Simulation summary

At the PBE level, ordered Mg0.5Hg0.25Zn0.25Te (space group R3m) shows a lowest optical-branch frequency at the BZ center (negative for an imaginary mode) of 20.97 1/cm. According to SevenNet-0 (machine-learned potential), Pt2CuAl6 (space group I4/mmm) has a lowest optical-branch frequency at the BZ center (negative for an imaginary mode) of 62.86 1/cm. At the PBE level, Hf3CN2 (space group P-3m1) shows a lowest optical-branch frequency at the BZ center (negative for an imaginary mode) of 99.02 1/cm. According to MACE-MPA-0 (machine-learned potential), Ta2NbSi6 (space group C222) has a lowest optical-branch frequency at the BZ center (negative for an imaginary mode) of 123.8 1/cm. According to PBE, ordered Cd0.4Zn0.6Se0.4Te0.6 (space group R3m) has a lowest optical-branch frequency at the BZ center (negative for an imaginary mode) of 22.57 1/cm. According to PBEsol, Al5PAs4 (space group Cm) has a lowest optical-branch frequency at the BZ center (negative for an imaginary mode) of 83.05 1/cm. At the PET-MAD-S 1.6 (machine-learned potential) level, TiVSi4 (space group F222) shows a lowest optical-branch frequency at the BZ center (negative for an imaginary mode) of 196.5 1/cm. At the PBEsol level, ordered Sc0.6In0.4N (space group C2/m) shows a lowest optical-branch frequency at the BZ center (negative for an imaginary mode) of 114.1 1/cm. According to PBEsol, NbCoPb (space group F-43m) has a lowest optical-branch frequency at the BZ center (negative for an imaginary mode) of 182.2 1/cm. At the Stillinger-Weber (force field) level, HgZnS2 (space group P3m1) shows a lowest optical-branch frequency at the BZ center (negative for an imaginary mode) of 74.45 1/cm. At the PBE level, Zr2OsCu (space group P4/mmm) shows a lowest optical-branch frequency at the BZ center (negative for an imaginary mode) of 116.6 1/cm. According to PBEsol, ordered Ta0.5Nb0.5C (space group P-6m2) has a lowest optical-branch frequency at the BZ center (negative for an imaginary mode) of 120.1 1/cm. According to PBEsol, RuNi2Si6 (space group P-3m1) has a lowest optical-branch frequency at the BZ center (negative for an imaginary mode) of 77.97 1/cm. According to PET-MAD-S 1.6 (machine-learned potential), ScZr3Si4 (space group Imm2) has a lowest optical-branch frequency at the BZ center (negative for an imaginary mode) of 155.1 1/cm. At the MACE-MPA-0 (machine-learned potential) level, CoAgCu (space group I4mm) shows a lowest optical-branch frequency at the BZ center (negative for an imaginary mode) of 104.7 1/cm. According to PET-OMat-S (machine-learned potential), ordered BiTe0.5Se0.5 (space group R-3m) has a lowest optical-branch frequency at the BZ center (negative for an imaginary mode) of 57.85 1/cm.